DFT results

TPSS gives O6Sr2TiZr [No. 83] (remark: doubtful: it includes the strain energy of another functional's geometry) an enthalpy of mixing ΔH_mix from the P4/mbm end members SrTiO3 and SrZrO3 of 23.35 meV atom⁻¹.